Within r2SCAN on r2SCAN+rVV10 geometries, a C atom (in C3H9Si; bonded to 3 H and Si; one of 3 alike) of the adsorbed product of the step O-H* + SiMe3(NMe2) → O-SiMe3* + HNMe2 on α-cristobalite SiO2 (101) with a trimethylsiloxy grafting density of 2.4 nm⁻² and a surface OH density of 2.4 nm⁻² (coverage 0.61 × 10¹⁴ cm⁻²) (remark: one of several forms of this termination; the product may have lower forms) is found to have a Bader charge of C (ground state) of -0.79 e, a Bader charge of C (with the core hole, counting its charge) of -1.43 e, an adsorbate's gain of Bader electrons with the core hole (which overstates the charge transfer) of 0.10 and a range of the initial-state C 1s shifts over the like atoms (highest less lowest) of 0.21 eV.